First-principles data

Calculations on rock-salt ScSb in Fm-3m with GGA-PBE yield a lattice parameter a of 5.878 Å, a crystallographic density Dx of 5.452 g/cm3, a mean distance to the closest neighbouring atom of 2.939 Å and a shortest nearest-neighbor distance of 2.939 Å. Measurements on it find a = 5.859 Å (NaCl type).